Calculated properties

| Formula | Symmetry | Functional | Computed band gap Eg [eV] |
|---|---|---|---|
| rubidium iridium telluride (RbIrTe₂) | P3̄m1, No. 164 | HSE06 | 1.6 |